Relaxed structures from a DFT study of interstitial Mg at the threading screw (c-type) dislocation in AlN (P63mc)

They can include metastable forms and reference structures, such as a clean host or a free molecule. Learned potentials proposed many of the starting structures, and made any amorphous part.

The defect in the dipole's cell (Al336MgN336, charge -1, net moment 1 μB), relaxed in r2SCAN:
673
Lattice="17.0646 -18.8737 2.4891 20.2065 18.8737 -2.4891 0 0 9.9566" pbc="T T T"
N 26.648 11.675 -1.412
N 15.861 14.335 -1.36
N 17.383 11.677 -1.338
N 20.461 11.7 -1.209
N 23.555 11.698 -1.233
N 18.922 14.412 -1.13
N 22.019 14.406 -1.066
Al 14.23 9.901 -1.012
Al 26.671 9.871 -0.862
Al 15.791 7.232 -0.805
Al 17.348 9.894 -0.76
Al 15.804 12.556 -0.841
N 20.475 17.115 -0.841
Al 25.094 7.203 -0.716
Al 23.554 9.896 -0.678
Al 25.123 12.575 -0.674
Al 18.885 7.201 -0.624
Al 21.987 7.205 -0.591
Al 20.446 9.899 -0.645
Al 18.9 12.598 -0.637
Al 22.009 12.591 -0.58
Al 17.346 15.297 -0.569
Al 17.326 4.512 -0.525
Al 23.523 4.518 -0.459
Al 20.421 4.511 -0.423
Al 20.461 15.287 -0.421
Al 18.867 1.816 -0.187
Al 21.946 1.818 -0.155
Al 25.006 1.827 -0.207
N 4.934 4.516 -0.116
Al 17.297 -0.878 0.129
Al 20.408 -0.879 0.133
Al 1.838 0.887 0.056
Al 4.92 0.884 0.076
Al 32.902 0.897 0.085
Al 36.024 0.881 0.071
N 32.846 4.497 0.147
N 7.99 4.625 0.099
Al 14.107 -0.923 0.221
Al 23.5 -0.875 0.194
N 9.339 2.085 0.181
N 27.991 -2.015 0.348
Al 7.952 0.926 0.25
Al 26.542 -0.901 0.42
N 9.6 7.218 0.416
Al 15.763 -3.582 0.515
Al 6.467 3.6 0.476
N 11.07 -4.513 0.608
Al 25.075 -3.583 0.598
N 11.158 4.517 0.601
N 11.154 9.899 0.564
N 29.788 -4.492 0.69
Al 11.061 1.498 0.685
N 29.695 4.421 0.674
Al 12.664 -3.538 0.837
Al 31.343 3.452 0.798
Al 7.984 6.357 0.816
N 12.706 7.213 0.776
Al 26.609 -6.321 0.93
Al 29.732 -1.372 0.859
Al 9.452 3.78 0.89
N 28.186 7.166 0.895
N 14.257 9.901 0.889
Al 28.099 -3.721 1.024
N 26.636 9.866 1.038
N 7.985 -4.495 1.058
N 31.532 -1.926 1.058
N 12.864 1.97 1.054
N 14.269 4.561 1.119
N 15.807 7.216 1.095
N 17.36 9.901 1.139
N 15.818 12.591 1.054
Al 11.132 -6.299 1.184
N 9.57 -1.745 1.224
N 26.57 4.508 1.191
Al 11.117 6.315 1.182
N 25.061 7.199 1.18
N 23.536 9.901 1.222
N 25.099 12.592 1.228
Al 9.573 -9.008 1.322
Al 29.745 -6.284 1.286
N 4.912 -4.479 1.341
Al 29.783 6.225 1.263
N 18.887 7.189 1.276
N 21.974 7.196 1.31
Al 12.672 9.009 1.333
N 20.444 9.903 1.256
N 18.909 12.614 1.263
N 22.003 12.606 1.32
N 17.365 15.328 1.326
N 17.325 4.48 1.374
N 23.498 4.494 1.442
Al 9.57 -3.627 1.514
N 6.445 -1.779 1.522
N 34.436 -1.728 1.539
N 20.411 4.484 1.478
Al 28.225 8.958 1.474
Al 14.229 11.697 1.475
N 20.466 15.31 1.477
Al 8.021 -6.311 1.555
Al 31.347 -3.653 1.592
N 3.37 -1.77 1.649
N 15.746 1.751 1.61
N 27.906 1.8 1.62
Al 12.694 3.687 1.576
Al 14.228 6.352 1.595
Al 15.784 9.014 1.633
N 18.843 1.775 1.713
N 21.922 1.782 1.747
N 24.943 1.792 1.69
Al 28.132 3.646 1.716
Al 26.638 6.311 1.677
Al 25.098 8.989 1.737
Al 26.657 11.641 1.67
Al 17.344 11.694 1.742
Al 15.789 14.384 1.707
Al 17.322 6.304 1.837
Al 18.888 8.997 1.813
Al 23.555 11.688 1.845
Al 6.477 -3.614 1.913
Al 15.755 3.611 1.943
Al 20.428 6.303 1.945
Al 23.532 6.308 1.903
Al 21.992 9 1.852
Al 20.446 11.697 1.868
Al 18.89 14.399 1.945
N 17.286 -0.928 2.025
N 20.404 -0.919 2.034
N 1.832 0.929 1.955
N 4.924 0.93 1.981
N 35.995 0.942 1.962
N 32.791 1.032 2.02
Al 25.059 3.622 2.045
Al 22.008 14.384 2.011
Al 3.367 -3.599 2.062
N 14.082 -0.977 2.142
N 23.506 -0.92 2.102
Al 32.823 -0.885 2.137
N 7.957 0.937 2.114
Al 18.859 3.608 2.115
Al 21.961 3.612 2.147
Al 7.897 -0.891 2.221
Al 10.684 -0.73 2.204
Al 29.255 0.636 2.23
Al 14.115 0.948 2.214
Al 20.457 17.077 2.237
N 18.896 -14.363 2.306
N 18.864 -3.608 2.294
N 21.977 -3.606 2.33
Al 1.816 -0.905 2.344
Al 4.908 -0.911 2.323
N 26.573 -0.919 2.292
Al 35.975 -0.897 2.315
N 15.779 -14.358 2.372
N 15.746 -3.619 2.411
Al 17.29 0.912 2.373
Al 20.389 0.915 2.426
Al 26.414 0.915 2.421
N 10.974 0.987 2.44
N 6.486 3.624 2.382
N 17.331 -11.678 2.498
N 20.441 -11.668 2.481
N 18.881 -8.982 2.527
N 17.318 -6.297 2.509
N 20.429 -6.288 2.467
N 25.089 -3.611 2.503
Al 23.455 0.921 2.454
N 23.531 -11.636 2.612
N 15.771 -9.001 2.631
N 21.986 -8.968 2.57
N 23.543 -6.292 2.576
N 14.211 -11.678 2.67
N 14.207 -6.346 2.7
N 12.637 -3.689 2.743
Al 18.854 -1.779 2.705
Al 21.96 -1.777 2.745
Al 3.377 1.787 2.652
Al 34.428 1.793 2.681
N 9.557 3.698 2.748
N 31.3 3.675 2.719
N 8.029 6.332 2.716
Al 17.343 -15.287 2.832
Al 20.441 -15.29 2.836
N 25.101 -8.985 2.758
N 26.644 -6.319 2.829
Al 15.731 -1.769 2.754
N 29.702 -1.112 2.756
Al 6.45 1.787 2.768
N 12.641 -9.005 2.882
N 28.174 -3.698 2.895
Al 25.055 -1.776 2.901
Al 14.245 -15.291 2.964
Al 18.89 -12.59 3.019
N 11.072 -11.703 2.979
Al 17.323 -4.478 2.992
Al 20.423 -4.472 2.952
Al 9.498 1.851 3.044
Al 4.922 4.492 2.959
Al 15.789 -12.592 3.107
Al 21.981 -12.58 3.079
Al 17.341 -9.895 3.142
Al 20.433 -9.88 3.115
Al 18.883 -7.18 3.089
Al 21.976 -7.168 3.127
N 11.085 -6.315 3.085
Al 23.524 -4.474 3.057
N 11.157 6.285 3.083
Al 23.518 -9.861 3.24
N 9.535 -9.006 3.22
Al 15.792 -7.208 3.202
N 29.779 -6.287 3.185
Al 14.241 -4.547 3.191
Al 7.984 4.529 3.231
Al 32.903 4.526 3.179
N 29.738 6.289 3.167
N 12.706 8.98 3.234
Al 12.677 -12.602 3.342
Al 14.234 -9.898 3.316
Al 25.069 -7.189 3.313
Al 12.727 -1.968 3.334
Al 28.151 -1.866 3.275
Al 31.355 1.942 3.284
Al 26.594 -4.518 3.351
N 9.431 -3.733 3.384
N 28.192 8.976 3.375
N 14.265 11.676 3.374
Al 26.633 -9.866 3.494
Al 12.679 -7.217 3.48
N 7.962 -6.34 3.456
N 31.335 -3.578 3.477
N 12.663 3.523 3.474
N 14.243 6.277 3.489
Al 9.567 7.204 3.487
N 15.806 8.981 3.531
Al 11.122 -9.922 3.617
Al 28.187 -7.177 3.61
N 28.062 3.768 3.565
N 26.591 6.342 3.575
N 25.075 9.001 3.637
Al 11.123 9.899 3.644
N 17.378 11.673 3.638
N 26.64 11.662 3.571
N 15.866 14.346 3.591
Al 11.103 -4.528 3.673
Al 11.073 4.505 3.7
N 17.339 6.273 3.736
N 18.904 8.978 3.712
N 23.552 11.702 3.746
Al 9.569 -7.227 3.841
Al 29.727 -4.494 3.777
N 6.44 -3.58 3.823
N 10.97 -1.378 3.807
N 29.624 1.367 3.838
N 15.773 3.565 3.833
Al 29.751 4.506 3.752
N 20.432 6.28 3.844
N 23.518 6.291 3.804
N 21.991 8.992 3.753
N 20.461 11.696 3.769
N 18.926 14.402 3.847
N 25.047 3.597 3.947
Al 12.66 7.201 3.867
N 22.022 14.406 3.912
N 3.354 -3.572 3.962
N 32.85 -0.796 4.033
N 18.867 3.578 4.013
N 21.96 3.583 4.045
Al 28.218 7.185 3.964
Al 14.225 9.893 3.968
N 7.92 -0.871 4.069
N 14.107 0.865 4.128
Al 26.664 9.867 4.119
Al 15.801 12.566 4.125
N 20.49 17.108 4.136
Al 7.973 -4.605 4.173
Al 9.295 -2.065 4.206
Al 31.199 -1.775 4.172
N 1.818 -0.874 4.243
N 4.901 -0.876 4.223
N 35.984 -0.863 4.209
Al 14.187 4.493 4.173
Al 15.769 7.199 4.173
Al 17.34 9.886 4.216
N 17.289 0.878 4.265
N 20.4 0.886 4.323
N 26.506 0.882 4.268
Al 12.435 1.766 4.286
Al 27.953 2.027 4.304
Al 26.591 4.602 4.306
Al 25.079 7.225 4.266
Al 20.441 9.896 4.333
Al 23.548 9.902 4.301
Al 18.899 12.59 4.34
Al 25.123 12.579 4.304
Al 4.909 -4.506 4.42
N 23.485 0.89 4.353
Al 18.875 7.195 4.353
Al 21.981 7.204 4.388
Al 22.008 12.592 4.399
Al 17.352 15.282 4.409
Al 17.298 4.501 4.45
Al 23.518 4.515 4.518
N 15.798 -1.824 4.649
N 18.883 -1.807 4.604
N 21.993 -1.802 4.646
Al 34.371 -1.778 4.601
N 3.418 1.818 4.551
Al 15.689 1.806 4.628
N 34.536 1.867 4.562
Al 20.413 4.507 4.555
Al 20.465 15.283 4.555
N 20.447 -15.256 4.736
N 17.339 -15.247 4.731
Al 3.361 -1.807 4.734
Al 6.445 -1.812 4.659
N 6.545 1.813 4.669
N 25.121 -1.8 4.804
Al 18.839 1.814 4.784
Al 21.947 1.821 4.831
Al 25.038 1.831 4.809
N 14.226 -15.226 4.856
N 18.893 -12.568 4.918
N 17.33 -4.504 4.891
N 20.44 -4.491 4.853
N 9.727 1.858 4.903
N 4.961 4.508 4.862
N 15.78 -12.561 5.006
N 21.998 -12.563 4.98
N 17.34 -9.887 5.041
N 20.444 -9.874 5.016
N 18.888 -7.187 4.989
N 21.997 -7.177 5.028
N 23.559 -4.49 4.96
Al 1.856 0.89 5.032
Al 36.048 0.9 5.026
Al 17.344 -17.081 5.13
N 23.547 -9.867 5.139
N 15.793 -7.225 5.1
N 14.267 -4.62 5.087
N 28.26 -1.839 5.15
Al 17.337 -0.88 5.098
Al 20.431 -0.877 5.112
Al 4.961 0.881 5.065
Al 33.042 0.95 5.136
N 31.662 2.146 5.108
N 8.072 4.521 5.122
N 32.952 4.66 5.074
N 12.661 -12.534 5.229
N 14.218 -9.875 5.213
N 25.106 -7.195 5.212
N 26.662 -4.519 5.242
N 12.911 -2.083 5.169
Al 14.298 -0.926 5.247
Al 23.54 -0.869 5.184
Al 8.151 0.921 5.177
Al 26.695 -0.871 5.35
Al 18.893 -14.388 5.385
N 26.667 -9.881 5.393
N 12.652 -7.214 5.382
Al 18.886 -3.574 5.373
Al 21.989 -3.569 5.409
N 9.614 7.206 5.385
Al 15.793 -14.386 5.457
N 11.094 -9.898 5.518
N 28.228 -7.197 5.51
Al 20.437 -6.269 5.547
Al 15.788 -3.597 5.477
Al 6.493 3.583 5.472
N 11.156 9.894 5.543
Al 17.346 -11.691 5.577
Al 20.438 -11.68 5.56
Al 18.891 -8.98 5.604
Al 17.342 -6.284 5.583
N 11.092 -4.515 5.573
Al 25.093 -3.564 5.593
N 11.181 4.51 5.593
N 29.737 4.511 5.641
Al 14.242 -11.679 5.738
Al 23.521 -11.662 5.701
Al 15.802 -9.004 5.71
Al 21.983 -8.966 5.651
N 9.541 -7.213 5.741
Al 23.539 -6.267 5.658
N 29.792 -4.51 5.67
Al 11.184 -1.507 5.662
Al 29.954 1.518 5.66
Al 25.083 -8.977 5.838
Al 14.269 -6.356 5.792
Al 9.589 3.531 5.812
Al 31.472 3.834 5.835
Al 8.025 6.301 5.787
N 12.703 7.2 5.763
Al 26.636 -6.287 5.906
Al 12.798 -3.781 5.873
Al 28.186 -3.556 5.935
N 28.184 7.196 5.868
N 14.259 9.889 5.867
Al 12.68 -9.007 5.959
N 9.38 -1.971 6.019
N 26.645 9.893 6.02
N 15.845 12.548 6.025
Al 11.127 -11.697 6.061
Al 11.131 -6.316 6.149
N 7.973 -4.561 6.077
N 31.446 -1.852 6.073
N 14.258 4.491 6.055
N 15.802 7.194 6.068
N 17.365 9.88 6.114
N 12.675 1.738 6.225
N 28.12 1.899 6.153
N 26.591 4.541 6.199
Al 11.115 6.294 6.172
N 25.069 7.21 6.165
N 20.45 9.898 6.234
N 23.541 9.907 6.201
N 18.92 12.601 6.242
N 25.11 12.604 6.204
Al 9.576 -9.008 6.297
Al 29.741 -6.279 6.272
N 4.912 -4.473 6.319
Al 29.776 6.281 6.257
N 18.891 7.184 6.253
N 21.981 7.193 6.288
Al 12.674 8.998 6.312
N 22.011 12.606 6.299
N 17.393 15.302 6.319
N 17.328 4.482 6.352
N 23.518 4.483 6.418
Al 14.239 11.683 6.446
Al 9.549 -3.691 6.542
Al 31.346 -3.626 6.506
N 34.459 -1.767 6.497
N 15.801 1.78 6.532
Al 12.675 3.621 6.508
N 20.424 4.481 6.455
Al 14.224 6.307 6.548
Al 28.227 8.981 6.455
N 20.483 15.306 6.455
Al 8.015 -6.351 6.557
N 3.388 -1.767 6.634
N 6.494 -1.75 6.555
Mg 29.756 -1.008 6.613
Al 15.784 8.998 6.605
Al 26.679 11.678 6.649
N 18.874 1.778 6.684
N 21.976 1.78 6.728
N 25.105 1.77 6.702
Al 28.164 3.631 6.653
Al 26.649 6.332 6.673
Al 25.105 9.003 6.718
Al 17.361 11.667 6.719
Al 15.844 14.31 6.695
Al 17.325 6.303 6.815
Al 18.894 8.989 6.791
Al 21.999 8.998 6.83
Al 20.457 11.692 6.847
Al 23.567 11.694 6.823
Al 6.484 -3.609 6.892
N 1.878 0.928 6.931
N 36.098 0.94 6.925
Al 15.764 3.615 6.92
Al 20.434 6.3 6.923
Al 23.541 6.305 6.879
Al 18.916 14.385 6.925
N 17.388 -17.043 7.023
Al 3.372 -3.598 7.044
N 17.335 -0.926 7.003
N 20.439 -0.917 7.013
N 4.977 0.932 6.959
N 33.176 0.932 6.971
Al 25.09 3.619 7.027
Al 22.025 14.384 6.989
N 14.292 -0.942 7.113
N 23.564 -0.917 7.079
Al 32.878 -0.895 7.091
N 8.175 0.977 7.097
Al 18.87 3.609 7.089
Al 21.978 3.611 7.128
Al 8.124 -0.949 7.168
Al 11.574 0.706 7.2
N 30.372 0.796 7.213
Al 14.354 0.886 7.225
Al 20.485 17.074 7.212
N 18.912 -14.363 7.285
N 18.883 -3.605 7.274
N 21.997 -3.601 7.308
Al 1.833 -0.905 7.321
Al 4.947 -0.909 7.306
N 26.775 -0.925 7.279
Al 35.99 -0.899 7.274
Al 17.336 0.915 7.346
N 15.805 -14.346 7.356
N 20.44 -6.288 7.446
N 15.771 -3.62 7.383
N 11.267 -1.011 7.43
Al 20.426 0.918 7.4
Al 23.543 0.924 7.422
Al 26.753 0.982 7.373
N 6.51 3.621 7.367
N 17.346 -11.671 7.476
N 20.454 -11.672 7.461
N 18.891 -8.981 7.505
N 17.331 -6.296 7.484
N 25.12 -3.592 7.488
N 23.558 -11.666 7.597
N 14.242 -11.627 7.639
N 15.785 -8.984 7.61
N 21.998 -8.974 7.55
N 23.555 -6.284 7.557
Al 3.414 1.787 7.627
N 25.109 -8.986 7.735
N 14.225 -6.329 7.693
N 12.694 -3.703 7.732
Al 18.887 -1.776 7.687
Al 21.997 -1.77 7.722
Al 6.527 1.77 7.703
Al 34.596 1.793 7.701
Al 31.709 1.894 7.712
N 9.617 3.684 7.717
N 31.375 3.74 7.682
N 8.043 6.344 7.678
Al 17.359 -15.284 7.813
Al 20.458 -15.29 7.814
N 26.663 -6.314 7.799
N 28.238 -3.642 7.846
Al 15.805 -1.785 7.775
Al 14.259 -15.263 7.93
N 12.648 -8.987 7.861
Al 20.439 -4.471 7.93
Al 25.137 -1.739 7.85
Al 4.936 4.486 7.941
Al 18.9 -12.588 7.997
N 11.088 -11.669 7.97
Al 17.34 -4.481 7.966
Al 23.545 -4.462 8.037
Al 12.753 -1.859 8.038
Al 15.8 -12.577 8.079
Al 21.994 -12.588 8.061
Al 17.349 -9.889 8.121
Al 20.442 -9.881 8.094
Al 18.892 -7.179 8.067
Al 21.988 -7.17 8.105
N 11.09 -6.287 8.05
N 11.162 6.309 8.073
Al 23.533 -9.877 8.216
N 9.538 -8.979 8.199
Al 15.805 -7.197 8.189
N 29.782 -6.294 8.174
Al 14.271 -4.528 8.218
Al 8.013 4.544 8.161
Al 32.938 4.534 8.214
N 29.726 6.245 8.159
N 12.71 8.994 8.211
Al 12.728 -12.511 8.334
Al 14.25 -9.866 8.297
Al 25.082 -7.185 8.285
Al 26.635 -4.508 8.289
Al 9.529 1.963 8.305
N 14.27 11.682 8.346
N 31.437 -3.706 8.404
N 9.583 -3.531 8.439
N 12.816 3.727 8.377
N 14.283 6.334 8.449
N 28.194 8.965 8.356
Al 26.637 -9.877 8.47
Al 12.684 -7.2 8.455
N 8.002 -6.279 8.453
Al 28.171 -1.917 8.486
Al 9.568 7.21 8.47
N 15.817 9.001 8.506
Al 11.125 -9.893 8.6
Al 28.191 -7.181 8.593
N 28.095 3.536 8.559
N 26.614 6.295 8.567
N 25.085 8.991 8.615
Al 11.123 9.899 8.622
Al 11.174 -4.509 8.671
Al 29.779 -4.494 8.74
Al 29.768 4.424 8.73
Al 11.145 4.524 8.66
N 17.35 6.284 8.717
N 18.909 8.982 8.691
N 21.995 8.992 8.73
Al 9.585 -7.202 8.832
N 6.471 -3.565 8.784
N 29.907 -1.271 8.784
N 11.282 1.363 8.794
N 15.802 3.579 8.83
N 20.438 6.283 8.822
N 23.523 6.288 8.777
Al 12.677 7.219 8.833
N 3.373 -3.571 8.942
N 25.037 3.586 8.919
N 32.97 -0.857 8.983
Al 30.022 0.608 9.013
N 18.883 3.579 8.988
N 21.964 3.585 9.026
Al 28.224 7.168 8.954
Al 8.054 -4.495 9.132
N 8.136 -0.866 9.082
N 14.33 0.865 9.071
Al 31.54 -2 9.167
Al 9.802 -1.769 9.238
N 1.843 -0.875 9.22
N 4.956 -0.875 9.199
N 36.022 -0.866 9.177
N 17.341 0.879 9.244
Al 12.952 2.06 9.199
Al 14.268 4.602 9.172
N 20.407 0.882 9.296
N 23.467 0.877 9.311
N 26.494 0.852 9.296
Al 26.634 4.514 9.256
Al 4.939 -4.494 9.395
N 3.387 1.819 9.525
Al 6.552 -1.804 9.575
N 18.852 -1.807 9.587
N 21.963 -1.808 9.62
Al 34.447 -1.791 9.588
N 6.462 1.829 9.597
N 31.408 1.822 9.602
N 34.483 1.826 9.6
N 20.464 -15.255 9.714
N 17.36 -15.247 9.714
Al 3.397 -1.805 9.704
N 15.718 -1.81 9.676
N 25.054 -1.822 9.747
Al 15.795 1.812 9.671
Al 28.024 1.789 9.683
N 14.252 -15.233 9.839
N 20.425 -4.491 9.831
N 18.897 -12.564 9.897
N 17.305 -4.496 9.869
N 23.539 -4.499 9.937
N 12.539 -1.862 9.896
N 15.785 -12.552 9.98
N 22.003 -12.568 9.96
N 17.333 -9.876 10.021
N 20.441 -9.874 9.994
N 18.877 -7.183 9.968
N 21.988 -7.18 10.005
Al 17.401 -17.082 10.112
N 23.543 -9.871 10.113
N 15.768 -7.194 10.086
N 14.187 -4.521 10.109
N 12.682 -12.529 10.234
N 14.217 -9.866 10.196
N 25.09 -7.212 10.184
N 26.62 -4.582 10.186
Al 15.811 -14.374 10.428
Al 18.908 -14.384 10.363
N 26.666 -9.878 10.372
N 12.637 -7.205 10.353
Al 18.869 -3.574 10.351
Al 21.974 -3.572 10.385
Al 20.441 -11.68 10.538
N 11.088 -9.903 10.498
N 28.222 -7.195 10.494
Al 20.429 -6.269 10.524
Al 17.348 -11.683 10.555
Al 18.887 -8.976 10.583
Al 21.98 -8.968 10.627
Al 17.33 -6.276 10.566
Al 23.528 -6.274 10.631
Al 14.255 -11.667 10.73
Al 23.526 -11.664 10.67
Al 15.793 -8.984 10.691
N 9.543 -7.207 10.729
Al 25.075 -8.986 10.814
Al 14.227 -6.302 10.765
Al 12.675 -9 10.938
Al 11.119 -11.711 11.039
N 17.362 -17.051 12.012
